decomposition of surface-bound CH2CH to surface-bound CH2C and hydrogen adatom on Mo(110); rev-vdW-DF2 (remark: not checked against measurements); reaction energy with each species adsorbed separately: -0.21 eV
ZrO2 in the tetragonal P42/nmc phase with 6.25% cerium substitution on the cation sublattice, -2% biaxial strain relative to the polar phase's (001) plane, lowest-energy orientation for this phase, one Zr30Ce2O64 SQS cell; r2SCAN+rVV10 (remark: this method missed its lab check); relative energy (polar Pca2_1 film = 0): 5.1 meV per formula unit
CH3Br* on N/Ti-terminated TiN(100); detailed balance with unit sticking on optB88-vdW//rev-vdW-DF2 (remark: the same calculation in rev-vdW-DF2 missed its lab check on binding energies); log10(k_des/s⁻¹) at 200 °C: 9.6; log10(k_des/s⁻¹) at 300 °C: 10.4; log10(k_des/s⁻¹) at 400 °C: 11.0
SiI2N(C(CH3)(NCH3))(CH3) adsorbed on Sc/Si-terminated ScSi(010) (axes c < a < b); rev-vdW-DF2 (remark: the program warned about an electronic state; some starts fell apart, so it may be short-lived); r(N–Si) within the adsorbate: 1.81 Å; max. Si-I bond length (adsorbate): 2.91 Å
MoC (P-6m2), Al migration by the vacancy mechanism, on Mo's site, paired with a vacancy of Mo; RPBE on r2SCAN geometries (remark: not checked against measurements); Eb(solute–vacancy), with Eb > 0 for attraction: 0.42 eV
amorphous Si3N4 with 4.3 NH2 and 4.3 NH per nm², reaction N-H* + PH2(tBu) → N-PH2* + isobutane (PH2(tBu) = (tert-butyl)phosphine), 1.16 nm² cell; optB88-vdW//r2SCAN+rVV10 (remark: r2SCAN+rVV10 missed its lab check on barriers; its edge-sharing tetrahedra may be unusually reactive; one patch of a glass that a learned potential made; the slab has a lower form); activation barrier relative to the adsorbed state: 2.59 eV; ΔETS (vs. separated reactants): 1.96 eV
unsupported (100) nanosheet comprising 6 cationic layers of m-HfO2 (P21/c), 1 O removed per 27 Å² of each surface, with 2 Cl added in place of each; r2SCAN+rVV10 (remark: not checked against measurements); diagonal component of the surface stress tensor along the 5.18 Å cell edge (tension positive): 0.40 N/m; tension-positive surface stress at right angles to the cell's 5.18 Å side: -1.51 N/m; absolute in-plane shear surface stress parallel to the 5.18 Å cell edge: 0.59 N/m
non-crystalline In2O3, O atom (bonded to 4 In; 2.63 Å from the defect) at an O vacancy (charge +2; the missing O was bonded to 4 In; nearest metals In at 2.0 Å, In at 2.4 Å, In at 2.5 Å, In at 2.7 Å and In at 3.2 Å); r2SCAN (remark: not checked against measurements; a learned potential made the glass; includes a lasting rearrangement of the glass; without the cell's charged background, about 0.2 eV higher per unit of positive charge; with the core hole its sign may differ); initial-state O 1s binding energy relative to the average for oxygen in the defect-free film: 0.15 eV; ΔEB(O 1s, initial state) with respect to the same site in the defect-free cell: 0.22 eV
the gas-phase ion-pair formation e⁻ + ZnCl(OiPr) → Zn(OiPr)⁺ + Cl⁻ + e⁻; ωB97M-V//ωB97X-D3(BJ) (remark: not checked against measurements); Eth (thermochemical, 0 K): 8.98 eV
gaseous IrO2F, name: fluorodioxoiridium; r2SCAN-D4//ωB97X-D3(BJ) (remark: not checked against measurements); AIE: 10.53 eV; EA_v: 2.12 eV; AEA: 2.53 eV; anion vertical detachment energy: 2.72 eV
a-InGaO (In:Ga = 3:1), In atom (bonded to 5 O; 3.19 Å from the defect) at an O vacancy (charge +2; the missing O was bonded to 4 In; nearest metals In at 2.3 Å, In at 2.3 Å, In at 2.5 Å, In at 3.0 Å and In at 3.2 Å); HSE06 on r2SCAN geometries (remark: such values missed their lab check, which had only other elements; a learned potential made the glass; includes a lasting rearrangement of the glass; the sign means little, as η is near 1); ¹¹⁵In quadrupolar coupling constant C_Q: 210 MHz
isolated Xe⁰–Bi⁰ atom pair, lowest state found, head-on (180° c.m. scattering), c.m. energies; scalar-relativistic CCSD(T) (remark: not checked against measurements); distance of closest approach at 300 eV: 1.072 Å
reaction Ni(iPr-dad)2(g) + 4 SiH2Cl2(g) → NiSi2(s) + 4 CH3C(CH2)NH2(g) + 2 SiCl2(g) + 2 C2H4(g) + 4 HCl(g), iPr-dad: 1,4-diisopropyl-1,4-diazabutadiene; RPBE//rev-vdW-DF2 (remark: this method missed its lab check, putting depositions too far uphill); electronic energy of reaction: 4.51 eV; free energy change of the reaction at 200 °C, 1 bar of each gas: -1.21 eV; free energy change of the reaction at 300 °C, 1 bar of each gas: -2.36 eV; free energy change of the reaction at 400 °C, 1 bar of each gas: -3.51 eV
m-zirconium(IV) oxide, O vacancy defect (Vac_O), +1 charge state, spin-1/2, at the O site with 3 Zr neighbors at an average distance of 2.09 Å, near-C1 symmetry; HSE06; N↑ − N↓ summed over all O atoms: 0.32 electrons; N↑ − N↓ summed over all Zr atoms: 0.68 electrons
gas-phase dissociation Te(OMe)2⁺ → Te(OMe) + OCH3⁺ (rearranged); ωB97M-V//ωB97X-D3(BJ) (remark: not checked against measurements); dissociation energy at 0 K: 1.49 eV
dissociative electron attachment to gas-phase TaS2 yielding S⁻ and TaS; PBE0-D3(BJ)//ωB97X-D3(BJ) (remark: not checked against measurements; a ground state's spin is unsure); Eth (thermochemical, 0 K): 3.37 eV